{"compound": "O-precovered Ru(0001) (0.25 ML, hcp sites, 2×2)", "system": "F atom (bonded to C) of intact adsorbed CF, adsorbed at an areal density of 0.99/nm²", "method": "r2SCAN ΔSCF on r2SCAN+rVV10 geometries", "remark": "not checked against measurements; at best metastable, as a reacted form is lower", "F 1s binding energy shift relative to F bonded to H in gas-phase HF (work function of the adsorbate-free surface added) [eV]": -3.40, "F 1s BE shift, initial-state part (adsorbate-free surface WF added, reference: F bonded to H in gas-phase HF) [eV]": 1.74, "F 1s BE shift due to final-state effects, referenced to F bound to H in HF vapor (WF of the adsorbate-free surface added to the BE) [eV]": -5.14}